Simulation summary

CdH10C8O12 (space group P-1) / r2SCAN + spin-orbit coupling / valence spin splitting 0.00 meV / valence spin splitting coefficient α 0.00 eV Å / conduction spin splitting 0.00 meV / conduction spin splitting coefficient α 0.00 eV Å
intermetallic Ca$_{2}$Cu$_{3}$Ga$_{6}$ (space group P$\bar{6}$2m) / r2SCAN / reflectance (450 nm) 56 % / reflectance (550 nm) 60 % / reflectance (633 nm) 64 % / reflectance (650 nm) 65 %
strontium aluminum oxide SrAl$_{2}$O$_{4}$ (space group Ama2) / r2SCAN / electrons per atom (filled shells, Al 3p) 0.7 / band centre from the valence band top (filled shells, Al 3p) -2.88 eV / electrons per atom (filled shells, O 2p) 5.3 / band centre from the valence band top (filled shells, O 2p) -1.88 eV
Ba(SCN)Cl (space group P2$_{1}$/m) / r2SCAN / mean electron mass 1.40 electron masses